Relaxed structures from a DFT study of these cases:
- an O vacancy with added H and OH near the interface of SiO2 on Si(001) (model 3)
- an O vacancy near the interface of SiO2 on Si(001) (model 3)

They can include metastable forms and reference structures, such as a clean host or a free molecule. Learned potentials proposed many of the starting structures, and made any amorphous part.

A periodic cell (H8O69Si133), relaxed in r2SCAN:
210
Lattice="10.8886 0 0 0 10.8886 0 0.5359 0.1607 30.0152" pbc="T T T"
O 8.323 2.693 0.245
O 2.823 8.18 0.157
Si 4.41 4.079 0.648
Si 1.674 7.083 0.609
Si 3.943 9.305 0.624
Si 1.289 1.272 0.706
Si 9.15 9.08 0.748
Si 7.259 1.547 0.776
Si 9.439 3.759 0.839
Si 7.458 7.365 0.768
Si 2.831 5.394 1.852
Si 5.585 8.2 1.943
Si 2.837 0.026 1.963
Si 8.327 5.507 1.967
Si 0.101 8.189 1.968
Si 5.684 2.748 2.066
Si 8.311 10.83 2.096
Si 0.048 2.598 2.176
Si 4.228 1.373 3.332
Si 1.491 4.075 3.319
Si 4.226 6.755 3.262
Si 1.46 9.56 3.341
Si 6.986 4.155 3.399
Si 9.717 6.78 3.376
Si 6.845 9.559 3.408
Si 9.633 1.255 3.523
Si 2.855 8.148 4.632
Si 2.858 2.732 4.692
Si 0.165 5.425 4.734
Si 5.562 5.464 4.722
Si 8.283 8.161 4.689
Si 5.534 0.033 4.765
Si 8.295 2.732 4.759
Si 0.15 10.838 4.816
Si 1.503 1.373 6.089
Si 6.913 1.391 6.109
Si 4.208 4.094 6.074
Si 9.681 4.073 6.097
Si 1.518 6.813 6.062
Si 6.93 6.822 6.08
Si 4.173 9.514 6.06
Si 9.63 9.492 6.109
Si 8.297 5.443 7.425
Si 2.86 5.459 7.444
Si 11.017 8.143 7.434
Si 5.558 8.186 7.432
Si 2.838 10.884 7.437
Si 8.284 10.899 7.448
Si 0.139 2.716 7.462
Si 5.56 2.749 7.453
Si 4.193 1.377 8.781
Si 9.647 1.365 8.824
Si 1.5 4.086 8.803
Si 6.938 4.101 8.806
Si 4.214 6.826 8.816
Si 9.661 6.788 8.792
Si 1.467 9.528 8.795
Si 6.903 9.554 8.803
Si 8.277 8.158 10.113
Si 2.864 2.734 10.165
Si 8.283 2.74 10.184
Si 11.018 5.429 10.153
Si 5.588 5.465 10.166
Si 2.835 8.191 10.168
Si 5.538 10.937 10.151
Si 11.01 10.882 10.17
Si 1.505 1.362 11.511
Si 6.866 1.411 11.535
Si 4.235 4.103 11.527
Si 9.664 4.097 11.543
Si 1.49 6.783 11.508
Si 6.947 6.826 11.529
Si 9.611 9.507 11.481
Si 4.179 9.597 11.519
Si 10.946 8.101 12.815
Si 5.566 8.234 12.816
Si 8.202 10.858 12.796
Si 11.046 2.716 12.855
Si 2.896 5.464 12.883
Si 8.306 5.465 12.915
Si 2.838 10.936 12.944
Si 5.556 2.794 12.972
Si 9.579 1.328 14.062
Si 1.407 9.448 14.119
Si 1.552 4.066 14.216
Si 4.26 6.905 14.203
Si 6.879 9.546 14.246
Si 6.952 4.177 14.344
Si 9.649 6.81 14.315
Si 4.194 1.436 14.361
Si 10.867 10.772 15.38
Si 8.37 2.698 15.531
Si 2.787 8.192 15.514
Si 11.082 5.403 15.568
Si 8.264 8.223 15.63
Si 3.043 2.995 15.744
Si 5.749 5.781 15.651
Si 5.577 10.941 15.656
O 1.049 0.918 16.07
Si 10.102 3.67 16.787
Si 3.976 9.685 16.838
Si 7.257 1.179 16.928
Si 4.199 4.652 16.867
Si 1.754 6.569 16.879
Si 9.394 9.785 16.91
Si 0.82 2.029 17.228
O 2.337 2.619 17.237
Si 6.899 7.173 17.223
O 2.966 5.604 17.417
O 8.331 10.929 17.444
H 3.067 10.614 17.567
O 4.986 4.013 18.141
H 9.702 4.075 18.148
O 6.751 2.031 18.229
O 1.018 7.181 18.203
O 9.981 9.021 18.243
Si 5.31 8.532 18.305
O 11.209 1.214 18.538
Si 6.304 3.448 18.876
O 7.536 4.511 18.879
Si 10.587 7.699 18.972
Si 7.899 6.087 19.148
O 9.486 6.502 19.051
O 4.692 7.34 19.244
O 5.925 9.761 19.226
H 3.827 7.37 19.672
Si 10.95 1.266 20.128
O 5.872 3.187 20.395
O 11.09 8.158 20.443
O 9.366 1.227 20.509
O 0.71 2.647 20.631
O 4.691 0.842 20.672
O 7.509 6.367 20.717
Si 5.66 10.436 20.668
O 0.725 10.809 20.763
O 3.288 2.995 21.026
Si 4.751 2.37 21.212
O 7.066 10.938 21.259
O 1.646 5.014 21.372
Si 10.948 9.464 21.387
Si 1.808 3.387 21.545
Si 8.609 0.275 21.59
O 3.169 7.288 21.553
O 4.943 9.33 21.588
O 9.361 9.729 21.599
Si 2.363 6.097 22.33
Si 7.054 6.184 22.265
Si 4.449 8.002 22.329
O 5.635 6.921 22.454
O 6.955 4.614 22.692
O 5.251 2.505 22.75
O 0.769 9.191 22.802
O 1.499 2.883 23.045
O 8.728 0.936 23.052
O 3.489 5.273 23.158
O 8.066 6.931 23.293
O 1.356 6.725 23.421
Si 6.209 3.496 23.61
H 3.969 8.39 23.649
H 1.95 3.269 23.804
Si 0.759 8.113 24
O 7.227 2.558 24.446
Si 8.083 1.186 24.503
O 10.176 7.806 24.534
O 5.314 4.291 24.7
Si 3.915 5.08 24.699
Si 8.709 7.213 24.747
O 7.168 10.783 24.921
O 1.603 8.714 25.218
O 2.716 4.167 25.306
O 4.051 6.498 25.446
O 9.314 1.4 25.53
O 8.759 5.795 25.545
O 7.945 8.336 25.641
O 5.443 8.789 25.764
Si 6.889 9.529 25.927
H 2.982 10.65 26.065
O 0.767 2.63 26.169
Si 4.566 7.622 26.495
Si 2.246 9.459 26.498
Si 2.036 3.519 26.622
Si 10.159 2.192 26.65
O 9.38 3.577 26.996
Si 8.997 5.157 27.013
O 3.284 8.37 27.146
O 3.144 2.586 27.331
O 5.308 4.138 27.441
O 6.954 10.158 27.426
O 1.093 9.919 27.543
O 1.639 4.734 27.6
O 5.452 6.82 27.597
O 5.402 1.428 27.739
O 10.207 6.003 27.712
O 10.348 1.149 27.882
O 7.634 5.32 27.856
Si 4.589 2.796 28.021
Si 6.054 5.414 28.136
Si 6.17 0.206 28.492
Si 0.6 5.496 28.571
Si 11.032 10.731 28.573
O 9.926 9.709 29.183
O 1.404 6.697 29.291
H 7.707 7.295 29.349
O 5.105 10.169 29.293
O 7.226 0.898 29.492
O 4.423 3.082 29.608
O 10.926 4.423 29.63
H 2.337 2.38 29.728
O 5.798 5.314 29.739
O 0.975 0.31 29.875

A periodic cell (H8O69Si133), relaxed in r2SCAN:
210
Lattice="10.8886 0 0 0 10.8886 0 0.5359 0.1607 30.0152" pbc="T T T"
O 8.318 2.696 0.248
O 2.817 8.182 0.158
Si 1.667 7.084 0.607
Si 3.936 9.307 0.624
Si 1.282 1.274 0.708
Si 4.409 4.08 0.653
Si 9.145 9.08 0.75
Si 7.254 1.549 0.779
Si 9.433 3.761 0.841
Si 7.453 7.366 0.769
Si 2.827 5.398 1.851
Si 5.58 8.203 1.941
Si 2.831 0.029 1.964
Si 8.323 5.51 1.969
Si 0.097 8.191 1.968
Si 5.682 2.75 2.071
Si 8.308 10.833 2.098
Si 0.044 2.603 2.178
Si 4.224 1.375 3.333
Si 1.489 4.079 3.319
Si 4.223 6.758 3.261
Si 1.457 9.562 3.341
Si 6.984 4.158 3.402
Si 9.715 6.782 3.377
Si 6.842 9.561 3.407
Si 9.631 1.258 3.523
Si 2.854 8.151 4.632
Si 2.857 2.736 4.692
Si 0.165 5.428 4.734
Si 5.56 5.468 4.721
Si 8.282 8.165 4.688
Si 5.533 0.035 4.765
Si 8.295 2.735 4.76
Si 0.148 10.842 4.816
Si 1.503 1.376 6.089
Si 6.913 1.394 6.108
Si 4.208 4.097 6.073
Si 9.682 4.076 6.097
Si 1.519 6.816 6.061
Si 6.93 6.825 6.079
Si 4.173 9.517 6.059
Si 9.63 9.495 6.108
Si 8.299 5.446 7.423
Si 2.862 5.463 7.443
Si 11.019 8.147 7.432
Si 5.559 8.19 7.43
Si 2.84 10.888 7.435
Si 8.285 10.903 7.447
Si 0.14 2.72 7.461
Si 5.562 2.753 7.451
Si 4.196 1.381 8.778
Si 9.649 1.368 8.823
Si 1.503 4.09 8.8
Si 6.942 4.104 8.804
Si 4.219 6.83 8.815
Si 9.664 6.791 8.789
Si 1.47 9.531 8.792
Si 6.906 9.557 8.801
Si 11.022 5.434 10.15
Si 8.282 8.163 10.11
Si 5.542 10.942 10.148
Si 2.869 2.738 10.161
Si 8.287 2.744 10.182
Si 5.595 5.469 10.164
Si 2.84 8.197 10.166
Si 11.015 10.885 10.167
Si 1.511 1.367 11.506
Si 6.871 1.414 11.533
Si 4.241 4.107 11.522
Si 9.67 4.101 11.539
Si 1.496 6.788 11.504
Si 6.956 6.829 11.526
Si 9.616 9.51 11.479
Si 4.184 9.604 11.518
Si 10.954 8.106 12.812
Si 5.574 8.24 12.809
Si 8.21 10.862 12.794
Si 11.051 2.718 12.85
Si 2.902 5.468 12.876
Si 8.319 5.472 12.913
Si 2.844 10.947 12.942
Si 5.562 2.8 12.968
Si 9.588 1.33 14.063
Si 1.412 9.46 14.112
Si 1.557 4.068 14.208
Si 4.267 6.909 14.193
Si 6.888 9.547 14.24
Si 6.963 4.179 14.334
Si 9.665 6.814 14.317
Si 4.2 1.449 14.364
Si 10.875 10.776 15.385
Si 8.377 2.702 15.528
Si 2.797 8.204 15.499
Si 11.098 5.398 15.57
Si 5.762 5.784 15.634
Si 8.272 8.223 15.627
Si 5.586 10.945 15.644
Si 3.035 3.005 15.75
O 1.058 0.922 16.078
Si 10.106 3.671 16.789
Si 3.987 9.694 16.827
Si 7.26 1.183 16.92
Si 4.209 4.665 16.852
Si 1.767 6.587 16.868
Si 9.396 9.787 16.911
Si 0.818 2.027 17.24
O 2.331 2.636 17.245
Si 6.903 7.172 17.217
O 3.025 5.675 17.445
O 8.333 10.934 17.439
H 3.076 10.617 17.56
O 4.991 4.042 18.138
H 9.705 4.078 18.149
O 6.734 2.034 18.213
O 1.022 7.195 18.184
O 9.98 9.023 18.243
Si 5.31 8.53 18.297
O 11.21 1.21 18.546
Si 6.302 3.45 18.869
O 7.541 4.503 18.869
O 9.495 6.49 19.013
H 3.922 6.869 19.023
Si 10.588 7.696 18.961
Si 7.91 6.079 19.138
O 5.949 9.715 19.243
O 4.62 7.458 19.332
Si 10.941 1.233 20.139
O 5.858 3.191 20.383
O 11.074 8.13 20.441
O 9.353 1.178 20.506
O 4.713 0.833 20.642
O 0.691 2.607 20.666
O 7.542 6.354 20.709
Si 5.65 10.404 20.677
O 0.722 10.774 20.759
O 3.276 2.969 21.01
Si 4.746 2.355 21.198
O 7.06 10.882 21.284
O 1.611 4.968 21.411
Si 10.954 9.43 21.395
Si 8.604 0.234 21.603
Si 1.802 3.345 21.568
O 3.071 7.273 21.591
O 4.889 9.33 21.591
O 9.37 9.697 21.628
Si 7.018 6.17 22.239
O 5.579 6.872 22.332
Si 4.394 7.968 22.278
Si 2.315 6.067 22.364
O 5.244 2.491 22.736
O 6.942 4.599 22.671
O 0.795 9.146 22.797
O 8.725 0.918 23.054
O 1.536 2.815 23.066
O 3.464 5.252 23.174
O 7.967 6.937 23.31
O 1.295 6.661 23.468
Si 6.201 3.484 23.596
H 4 8.335 23.636
H 1.978 3.219 23.821
Si 0.723 8.076 24.004
O 7.22 2.547 24.432
Si 8.075 1.175 24.501
O 10.11 7.826 24.477
O 5.312 4.28 24.691
Si 3.91 5.065 24.706
Si 8.662 7.212 24.74
O 7.158 10.774 24.925
O 1.539 8.663 25.248
O 2.722 4.143 25.322
O 9.302 1.396 25.533
O 8.753 5.793 25.535
O 4.05 6.481 25.458
O 7.919 8.323 25.665
O 5.422 8.792 25.777
Si 6.87 9.526 25.935
H 2.945 10.616 26.016
O 0.757 2.623 26.178
Si 4.55 7.616 26.5
Si 2.216 9.437 26.491
Si 2.027 3.51 26.634
Si 10.145 2.19 26.652
O 9.367 3.577 26.993
Si 8.986 5.157 27.005
O 3.262 8.359 27.145
O 3.126 2.576 27.356
O 5.285 4.142 27.446
O 6.943 10.162 27.432
O 1.629 4.733 27.602
O 5.435 6.824 27.611
O 1.088 9.927 27.55
O 5.397 1.433 27.742
O 10.194 6.001 27.711
O 7.619 5.321 27.844
O 10.33 1.149 27.887
Si 4.577 2.796 28.029
Si 6.042 5.415 28.137
Si 6.162 0.21 28.495
Si 0.589 5.497 28.569
Si 11.022 10.735 28.576
O 9.919 9.708 29.187
O 1.394 6.698 29.291
H 7.705 7.293 29.349
O 5.094 10.175 29.295
O 7.218 0.899 29.498
O 4.422 3.079 29.619
O 10.919 4.426 29.632
H 2.331 2.383 29.731
O 5.8 5.31 29.743
O 0.961 0.316 29.881

A periodic cell (H8O69Si133), relaxed in r2SCAN:
210
Lattice="10.8886 0 0 0 10.8886 0 0.5359 0.1607 30.0152" pbc="T T T"
O 2.815 8.202 0.169
O 8.318 2.714 0.266
Si 1.666 7.102 0.62
Si 3.933 9.327 0.639
Si 1.274 1.301 0.731
Si 4.401 4.093 0.664
Si 7.255 1.565 0.795
Si 7.447 7.385 0.785
Si 9.142 9.094 0.762
Si 9.428 3.784 0.859
Si 2.824 5.416 1.865
Si 2.824 0.048 1.977
Si 8.314 5.528 1.986
Si 0.092 8.206 1.981
Si 5.575 8.224 1.958
Si 5.675 2.763 2.081
Si 8.309 10.848 2.111
Si 0.045 2.635 2.198
Si 4.217 1.392 3.347
Si 1.486 4.105 3.34
Si 4.218 6.777 3.275
Si 6.974 4.175 3.415
Si 9.708 6.801 3.392
Si 1.45 9.58 3.354
Si 6.838 9.581 3.422
Si 9.629 1.278 3.534
Si 2.846 8.169 4.645
Si 2.851 2.755 4.707
Si 5.552 5.485 4.736
Si 8.275 8.184 4.703
Si 5.527 0.055 4.778
Si 8.288 2.752 4.771
Si 0.157 5.45 4.752
Si 0.142 10.86 4.829
Si 1.495 1.395 6.102
Si 6.905 1.413 6.121
Si 4.2 4.116 6.089
Si 9.673 4.095 6.11
Si 1.511 6.837 6.077
Si 6.922 6.843 6.092
Si 4.165 9.536 6.071
Si 9.622 9.515 6.123
Si 8.29 5.464 7.436
Si 5.549 8.208 7.443
Si 11.009 8.166 7.448
Si 2.831 10.906 7.448
Si 11.019 2.737 7.474
Si 5.554 2.771 7.466
Si 2.852 5.482 7.457
Si 8.276 10.921 7.461
Si 4.186 1.398 8.791
Si 9.639 1.387 8.836
Si 1.492 4.108 8.814
Si 6.932 4.122 8.819
Si 4.207 6.85 8.828
Si 9.653 6.809 8.803
Si 1.461 9.55 8.807
Si 6.895 9.576 8.813
Si 8.269 8.181 10.123
Si 5.531 0.07 10.161
Si 2.857 2.755 10.173
Si 8.277 2.762 10.197
Si 5.583 5.49 10.175
Si 11.01 5.45 10.164
Si 2.827 8.214 10.182
Si 11.004 10.904 10.18
Si 1.498 1.385 11.52
Si 6.859 1.431 11.545
Si 4.228 4.128 11.53
Si 1.48 6.805 11.521
Si 6.942 6.848 11.54
Si 9.603 9.528 11.489
Si 4.172 9.621 11.531
Si 9.659 4.119 11.556
Si 10.932 8.122 12.828
Si 5.559 8.256 12.825
Si 8.198 10.878 12.806
Si 11.04 2.735 12.868
Si 2.888 5.483 12.888
Si 8.304 5.491 12.927
Si 2.831 0.074 12.953
Si 5.549 2.822 12.973
Si 9.573 1.345 14.077
Si 1.397 9.474 14.122
Si 1.546 4.086 14.225
Si 4.248 6.925 14.206
Si 6.95 4.195 14.347
Si 9.643 6.832 14.339
Si 6.876 9.565 14.254
Si 4.187 1.473 14.363
Si 10.86 10.787 15.396
Si 8.366 2.721 15.541
Si 2.77 8.21 15.512
Si 5.577 0.089 15.641
Si 11.086 5.421 15.583
Si 5.737 5.793 15.646
Si 8.246 8.238 15.657
Si 3.031 3.02 15.762
O 1.039 0.94 16.082
Si 10.097 3.691 16.801
Si 3.974 9.717 16.795
Si 7.249 1.203 16.933
Si 4.192 4.679 16.877
Si 1.75 6.599 16.901
Si 9.385 9.802 16.933
Si 0.811 2.043 17.247
Si 6.87 7.17 17.242
O 2.326 2.642 17.253
O 2.993 5.667 17.441
O 8.334 10.964 17.447
H 3.079 10.631 17.559
O 6.73 2.055 18.228
O 4.989 4.066 18.16
H 9.69 4.107 18.157
O 0.978 7.195 18.204
Si 5.313 8.601 18.267
O 9.958 9.043 18.274
O 11.213 1.219 18.554
Si 6.295 3.467 18.891
O 7.535 4.521 18.911
Si 10.57 7.721 19.002
O 9.458 6.532 19.101
O 6.004 9.867 19.1
Si 7.877 6.103 19.173
H 4.604 7.694 19.21
Si 10.952 1.266 20.146
O 5.851 3.194 20.403
O 9.366 1.22 20.516
O 11.088 8.171 20.468
Si 5.696 10.448 20.577
O 4.704 0.834 20.653
O 0.698 2.649 20.652
O 7.424 6.393 20.725
O 0.731 10.816 20.787
O 3.274 2.972 21.043
Si 4.742 2.354 21.215
O 7.074 10.921 21.25
O 1.634 5.003 21.402
O 4.996 9.235 21.35
Si 10.964 9.471 21.423
O 3.133 7.277 21.531
Si 8.612 0.27 21.6
Si 1.799 3.38 21.57
O 9.376 9.733 21.636
Si 4.4 8.04 22.221
Si 2.357 6.1 22.34
Si 6.972 6.2 22.279
O 5.561 6.946 22.47
O 6.885 4.626 22.693
O 5.248 2.472 22.753
O 0.79 9.2 22.836
O 8.708 0.944 23.058
O 1.496 2.865 23.068
O 3.486 5.275 23.17
O 7.968 6.937 23.322
O 1.357 6.719 23.445
Si 6.18 3.485 23.617
O 3.812 8.656 23.594
H 1.924 3.272 23.829
Si 0.743 8.1 24.016
H 4.449 9.014 24.225
O 10.124 7.783 24.438
Si 8.076 1.196 24.512
O 7.219 2.567 24.451
O 5.276 4.25 24.719
Si 3.9 5.079 24.71
Si 8.676 7.21 24.745
O 7.163 10.788 24.942
O 2.683 4.189 25.318
O 1.444 8.658 25.341
O 9.306 1.41 25.54
O 4.077 6.474 25.489
O 8.74 5.798 25.555
O 7.955 8.342 25.673
O 5.449 8.795 25.777
Si 6.906 9.538 25.956
H 2.932 10.607 25.988
O 0.76 2.636 26.196
Si 4.565 7.615 26.522
Si 2.208 9.445 26.515
Si 2.029 3.53 26.639
Si 10.148 2.2 26.666
O 9.368 3.585 27.01
Si 8.994 5.167 27.023
O 3.285 8.379 27.146
O 3.153 2.6 27.33
O 5.313 4.161 27.462
O 6.948 10.166 27.452
O 1.643 4.733 27.635
O 5.466 6.848 27.633
O 1.143 9.968 27.621
O 10.213 6.011 27.707
O 5.409 1.449 27.754
O 10.329 1.155 27.896
O 7.641 5.338 27.883
Si 4.59 2.816 28.031
Si 6.062 5.431 28.163
Si 6.166 0.226 28.513
Si 0.596 5.512 28.584
Si 11.023 10.754 28.61
O 9.92 9.712 29.195
O 1.399 6.718 29.3
O 5.096 10.193 29.309
H 7.698 7.313 29.366
O 7.226 0.913 29.51
O 4.413 3.101 29.619
O 10.911 4.454 29.65
H 2.323 2.38 29.725
O 5.8 5.328 29.765
O 0.911 0.35 29.939

A periodic cell (H8O69Si133), relaxed in r2SCAN:
210
Lattice="10.8886 0 0 0 10.8886 0 0.5359 0.1607 30.0152" pbc="T T T"
O 2.82 8.178 0.157
O 8.312 2.699 0.258
Si 1.669 7.082 0.607
Si 3.943 9.3 0.622
Si 1.277 1.28 0.7
Si 4.407 4.051 0.657
Si 9.143 9.081 0.745
Si 7.254 1.551 0.797
Si 9.425 3.769 0.845
Si 7.45 7.368 0.77
Si 2.829 5.391 1.844
Si 2.83 0.03 1.95
Si 5.579 8.201 1.947
Si 8.315 5.513 1.973
Si 0.095 8.19 1.965
Si 5.676 2.738 2.087
Si 8.311 10.829 2.101
Si 0.044 2.61 2.174
Si 4.216 1.365 3.338
Si 1.488 4.08 3.318
Si 4.221 6.754 3.26
Si 1.456 9.564 3.333
Si 6.977 4.16 3.405
Si 9.711 6.784 3.376
Si 6.842 9.56 3.41
Si 9.633 1.261 3.52
Si 2.849 8.15 4.625
Si 2.852 2.734 4.692
Si 0.162 5.429 4.731
Si 5.554 5.468 4.724
Si 8.279 8.164 4.689
Si 5.529 0.031 4.767
Si 8.291 2.735 4.757
Si 0.149 10.842 4.811
Si 1.499 1.375 6.088
Si 6.909 1.394 6.105
Si 4.203 4.096 6.073
Si 9.678 4.076 6.094
Si 1.515 6.817 6.057
Si 6.926 6.825 6.079
Si 4.168 9.513 6.057
Si 9.628 9.497 6.105
Si 5.557 2.752 7.449
Si 8.294 5.445 7.42
Si 2.856 5.463 7.439
Si 11.015 8.147 7.429
Si 5.553 8.189 7.429
Si 2.836 10.886 7.433
Si 8.281 10.903 7.443
Si 0.135 2.719 7.458
Si 4.191 1.38 8.774
Si 9.643 1.369 8.82
Si 1.496 4.09 8.796
Si 6.937 4.104 8.801
Si 4.211 6.83 8.812
Si 9.658 6.792 8.786
Si 1.465 9.531 8.79
Si 6.9 9.558 8.796
Si 11.015 5.433 10.146
Si 8.275 8.163 10.105
Si 5.537 10.941 10.143
Si 2.862 2.737 10.155
Si 8.281 2.744 10.18
Si 5.588 5.471 10.158
Si 2.832 8.196 10.164
Si 11.009 10.886 10.163
Si 1.502 1.368 11.503
Si 6.865 1.413 11.529
Si 4.233 4.109 11.513
Si 9.664 4.101 11.537
Si 1.485 6.786 11.502
Si 6.949 6.83 11.521
Si 9.609 9.511 11.472
Si 4.177 9.603 11.511
Si 10.939 8.104 12.808
Si 5.567 8.241 12.803
Si 8.205 10.861 12.789
Si 11.044 2.719 12.85
Si 2.893 5.465 12.87
Si 8.311 5.473 12.908
Si 2.837 10.945 12.934
Si 5.553 2.803 12.956
Si 9.578 1.33 14.062
Si 1.403 9.457 14.102
Si 1.549 4.071 14.208
Si 4.257 6.909 14.182
Si 6.881 9.549 14.235
Si 4.191 1.453 14.347
Si 6.956 4.177 14.326
Si 9.649 6.815 14.319
Si 10.866 10.768 15.377
Si 8.367 2.704 15.526
Si 2.782 8.195 15.488
Si 11.092 5.409 15.567
Si 5.744 5.776 15.621
Si 8.251 8.221 15.634
Si 5.582 10.96 15.626
Si 3.031 3 15.743
O 1.048 0.913 16.072
Si 10.103 3.676 16.776
Si 4.198 4.66 16.847
Si 3.983 9.695 16.783
Si 7.253 1.184 16.92
Si 1.766 6.586 16.877
Si 9.389 9.783 16.91
Si 0.81 2.027 17.225
O 2.326 2.624 17.235
Si 6.878 7.151 17.217
O 3.003 5.649 17.417
O 8.337 10.943 17.428
H 3.087 10.608 17.546
O 4.998 4.04 18.124
H 9.708 4.076 18.14
O 6.734 2.027 18.222
O 1.011 7.199 18.182
O 9.969 9.025 18.25
Si 5.323 8.576 18.253
O 11.187 1.219 18.532
Si 6.302 3.45 18.864
O 7.547 4.496 18.866
O 9.489 6.493 19.021
Si 10.584 7.699 18.966
Si 7.908 6.073 19.127
O 6.009 9.834 19.101
H 4.618 7.655 19.186
Si 10.918 1.232 20.122
O 5.85 3.213 20.381
O 11.067 8.129 20.45
O 9.331 1.177 20.493
O 4.72 0.853 20.61
Si 5.665 10.434 20.564
O 0.673 2.597 20.665
O 7.508 6.36 20.691
O 0.703 10.774 20.735
O 3.264 2.957 21.014
Si 4.743 2.365 21.19
O 4.864 9.264 21.309
O 7.042 10.86 21.272
O 1.602 4.947 21.399
O 3.135 7.189 21.414
Si 10.941 9.439 21.392
Si 8.584 0.231 21.591
Si 1.788 3.328 21.563
O 9.355 9.697 21.62
Si 4.38 7.988 22.124
Si 6.999 6.188 22.229
Si 2.349 6.066 22.283
O 5.574 6.921 22.318
O 5.239 2.496 22.731
O 6.909 4.621 22.669
O 0.777 9.195 22.803
O 8.694 0.921 23.039
O 1.523 2.811 23.067
O 3.486 5.287 23.154
O 7.95 6.945 23.301
O 1.367 6.719 23.386
O 3.855 8.573 23.535
Si 6.189 3.493 23.594
H 1.956 3.232 23.817
Si 0.745 8.089 23.974
H 3.781 7.902 24.222
O 7.215 2.562 24.428
O 10.136 7.76 24.415
Si 8.069 1.186 24.496
O 5.298 4.283 24.696
Si 3.911 5.091 24.691
Si 8.674 7.21 24.719
O 7.161 10.789 24.947
O 2.707 4.209 25.325
O 1.499 8.625 25.281
O 4.087 6.531 25.427
O 9.316 1.413 25.505
O 8.737 5.795 25.526
O 7.973 8.35 25.643
O 5.474 8.78 25.876
Si 6.915 9.534 25.96
H 2.939 10.588 25.999
O 0.769 2.642 26.171
Si 2.207 9.421 26.493
Si 10.155 2.197 26.635
Si 2.04 3.525 26.63
Si 4.575 7.614 26.561
O 9.372 3.58 26.981
Si 8.998 5.162 26.992
O 3.259 8.344 27.152
O 3.156 2.583 27.314
O 5.341 4.104 27.451
O 7.014 10.173 27.455
O 1.652 4.72 27.634
O 1.097 9.925 27.564
O 5.397 1.4 27.742
O 10.221 6.002 27.676
O 5.412 6.773 27.658
O 10.337 1.149 27.865
O 7.646 5.335 27.854
Si 4.594 2.773 28.021
Si 6.071 5.378 28.161
Si 6.184 0.196 28.504
Si 0.593 5.5 28.568
Si 11.017 10.737 28.573
O 9.911 9.713 29.181
O 1.391 6.705 29.291
O 5.122 10.139 29.285
H 7.696 7.295 29.352
O 7.209 0.909 29.517
O 4.417 3.063 29.608
O 10.895 4.442 29.628
H 2.319 2.381 29.711
O 5.836 5.264 29.764
O 0.942 0.325 29.885
